{"compound": "Co12MoNbTa2", "space_group": "Imm2", "method": "r2SCAN", "remark": "doubtful: it includes the strain energy of another functional's geometry", "energy of mixing from TaNbCo6 and TaMoCo6 in the P-6m2 structure [meV/atom]": 16.98}